the study of a defect (r²SCAN+rVV10, against HSE06's band edges) gives an interstitial H atom in Ag2GeTe2Se in Cmc21 a defect formation energy (DFE) with EF at the center of the band gap, under defect-favoring growth conditions of 1.31 eV.

the study of a defect (r²SCAN, against HSE06's band edges) predicts that a vanadium substitutional on Ti in Ti3GeO8 in C222 has a defect formation energy (DFE) with EF at the center of the band gap, under defect-favoring growth conditions of -0.20 eV.

the study of a defect (r²SCAN, against HSE06's band edges) gives a Sb substitutional on S in ordered AgGaSe0.5S1.5 in C2 a defect formation energy (DFE) with EF at the center of the band gap, under defect-favoring growth conditions of 1.19 eV and an E_form (lowest-energy defect site, midgap EF, growth conditions favouring the defect) of 1.19 eV.

the study of a defect (r²SCAN, against HSE06's band edges) predicts that a Cr substitutional on Al in ordered In0.25Al0.75P in P-43m has a defect formation energy (DFE) with EF at the center of the band gap, under defect-favoring growth conditions of 1.47 eV.

the study of a defect (r²SCAN, against HSE06's band edges) predicts that an interstitial Ag atom in BT4 in Pmmn has a defect formation energy (DFE) with EF at the center of the band gap, under defect-favoring growth conditions of 1.15 eV and an interstitial E_f at EF = Eg/2 (elemental chemical potential) of 1.15 eV.

the study of a defect (r²SCAN+rVV10, against HSE06's band edges) predicts that an interstitial Fe atom in ordered Mg0.2Hg0.8S in I-4m2 has a defect formation energy (DFE) with EF at the center of the band gap, under defect-favoring growth conditions of 0.37 eV and an interstitial E_f at EF = Eg/2 (elemental chemical potential) of -0.37 eV.

the study of a defect (r²SCAN, against HSE06's band edges, with one trapped carrier's self-interaction removed) predicts that a Li substitutional on Sr in ordered Ba0.25Sr0.75O in Pm-3m has a defect formation energy (DFE) with EF at the center of the band gap, under defect-favoring growth conditions of 0.09 eV and an E_form (lowest-energy defect site, midgap EF, growth conditions favouring the defect) of 0.09 eV.

the study of a defect (r²SCAN, against HSE06's band edges) predicts that interstitial Ag in Ge3SiO8 in P3221 has a defect formation energy (DFE) with EF at the center of the band gap, under defect-favoring growth conditions of 1.16 eV and an interstitial E_f at EF = Eg/2 (elemental chemical potential) of 1.16 eV.

the study of a defect (r²SCAN, against HSE06's band edges) gives a Sb substitutional on Si in ordered ZnGe0.5Si0.5P2 in I-4 a defect formation energy (DFE) with EF at the center of the band gap, under defect-favoring growth conditions of 1.24 eV and an E_form (lowest-energy defect site, midgap EF, growth conditions favouring the defect) of 1.24 eV.

the study of a defect (r²SCAN, against HSE06's band edges) gives an interstitial Li atom in CuIn2AsS2 in I-4m2 a defect formation energy (DFE) with EF at the center of the band gap, under defect-favoring growth conditions of 0.74 eV and an interstitial E_f at EF = Eg/2 (elemental chemical potential) of -1.23 eV.

the study of a defect (r²SCAN, against HSE06's band edges, with one trapped carrier's self-interaction removed) gives a Sb substitutional on Mo in γ-Bi2MoO6 a defect formation energy (DFE) with EF at the center of the band gap, under defect-favoring growth conditions of 0.84 eV.

the study of a defect (r²SCAN, against HSE06's band edges, with one trapped carrier's self-interaction removed) gives a vanadium substitutional on Si in 3C-carborundum a defect formation energy (DFE) with EF at the center of the band gap, under defect-favoring growth conditions of 2.31 eV.